ordered Hf0.5Zr0.5O2 (Pc), complex of H at an interstitial site and Ta incorporated on the Hf sublattice, polar orthorhombic phase, Hf and Zr in alternate (001) planes, charge 0, atom: Zr with 7 O at 2.05 to 2.36 Å and 1 H at 2.15 Å, 2.2 Å from the defect by HSE06 ΔSCF on r2SCAN geometries (remark: such values missed their lab check, which had only other elements) → Zr 3d core-level shift relative to the perfect crystal 0.02 eV
hexagonal La2O3 (P-3m1), N on O's site next to Zr on La's site, charge -2, on the O site with 6 La at 2.73 Å, atom: Zr with 1 N at 2.09 Å and 4 O at 2.09 to 2.41 Å, part of the defect by HSE06 ΔSCF on r2SCAN geometries (remark: such values missed their lab check, which had only other elements) → Zr 3d core-level shift with respect to Zr_La in the +1 charge state -2.82 eV
baddeleyite (zirconia), complex of an O vacancy and Sr incorporated on the Zr sublattice, charge 0, on the O site with 3 Zr at 2.05 to 2.16 Å, atom: Zr with 6 O at 2.04 to 2.16 Å, 2.3 Å from the defect by PBEsol ΔSCF on r2SCAN geometries (remark: such values missed their lab check, which had only other elements) → Zr 3d core-level shift relative to the perfect crystal 0.20 eV
cubic scandium oxide (Ia-3), complex of Zr incorporated on the Sc sublattice and Al incorporated on the Sc sublattice, charge +1, on the Sc site with 6 O at 2.12 Å and the Sc site with 6 O at 2.08 to 2.16 Å, atom: Zr with 6 O at 2.06 to 2.16 Å, part of the defect by PBEsol ΔSCF on r2SCAN geometries (remark: such values missed their lab check, which had only other elements) → Zr 3d core-level shift with respect to Zr_Sc in the +1 charge state -0.01 eV
amorphous ZrO2 on an amorphous Al2O3 substrate, Zr atom (bonded to 5 O at 1.92 to 2.28 Å; 1.8 Å from the defect's centre; 4.5 Å into the amorphous ZrO2 from the interface) at an O vacancy (charge 0; 5.7 Å into the amorphous ZrO2 from the interface) in a stack by r2SCAN ΔSCF on HSE06 geometries (remark: atoms' shifts narrowly missed their lab check; one small model of the interface; includes a wider rearrangement of the stack) → Zr 3d core-level shift relative to the same atom in the defect-free structure -1.00 eV
amorphous Hf0.5Zr0.5O2 on amorphous SiO2, Zr atom (bonded to 5 O at 1.94 to 2.25 Å and 1 Si at 2.88 Å; 2.0 Å from the defect's centre; 1.2 Å into the amorphous Hf0.5Zr0.5O2 from the interface) at an O vacancy (charge 0; 0.3 Å into the amorphous Hf0.5Zr0.5O2 from the interface) in a stack by HSE06 ΔSCF (remark: atoms' shifts narrowly missed their lab check; one small model of the interface) → ΔBE(Zr 3d) vs. the interior mean of defect-free amorphous Hf0.5Zr0.5O2 -0.45 eV
ZrSiO4 (zirconium silicate) (I41/amd), complex of H at an interstitial site and an O vacancy, charge +1, atom: Zr with 7 O at 2.04 to 2.28 Å and 1 H at 2.34 Å, 2.3 Å from the defect by PBEsol ΔSCF on r2SCAN geometries (remark: such values missed their lab check, which had only other elements; the H fills the vacancy) → Zr 3d core-level shift relative to the perfect crystal 0.43 eV
a-ZrO2 between two TiN(001) contacts (5.2 extra O/nm²), Zr atom (bonded to 5 O at 2.08 to 2.18 Å, 1 F at 2.24 Å and 1 N at 2.73 Å; bonded to the added F; 2.7 Å into the amorphous ZrO2 from the electrode's outer plane) at F on O's site (1.9 Å into the amorphous ZrO2 from the electrode's outer plane) in a stack by r2SCAN ΔSCF (remark: atoms' shifts narrowly missed their lab check; one small model of the interface; a final state screened by an electron from the metal, up to 1 eV under the poorly screened one) → Zr 3d core-level shift relative to the same atom in the defect-free structure 0.16 eV
alpha-quartz silica, complex of Cu at an interstitial site and Zr incorporated on the Si sublattice, charge +1, atom: Zr with 4 O at 1.91 to 2.00 Å, part of the defect by PBEsol ΔSCF on r2SCAN geometries (remark: such values missed their lab check, which had only other elements) → Zr 3d core-level shift with respect to Zr_Si in the 0 charge state 1.01 eV
orthorhombic Hf0.5Zr0.5O2 thin film between (111)-oriented TiN electrodes, Zr atom (bonded to 7 O at 2.02 to 2.41 Å; 4.0 Å from the defect's centre; 2.7 Å into the orthorhombic Hf0.5Zr0.5O2 from the electrode's outer plane that the polarization points towards) at Cl on O's site (1.6 Å into the orthorhombic Hf0.5Zr0.5O2 from the electrode's outer plane that the polarization points towards) in a stack by PBEsol ΔSCF on r2SCAN geometries (remark: atoms' shifts narrowly missed their lab check; one small model of the interface; includes a wider rearrangement of the stack; atoms move off their sites; the stack's own moments are left out; without the defect, a final state screened by an electron from the metal, up to 1 eV under the poorly screened one; a final state screened by an electron from the metal, up to 1 eV under the poorly screened one) → Zr 3d core-level shift relative to the same atom in the defect-free structure -0.03 eV, initial-state part of the defect-induced Zr 3d BE shift (same atom, with vs. without the defect) -0.05 eV, Zr 3d chemical shift due to final-state effects, relative to the same atom in the defect-free system 0.02 eV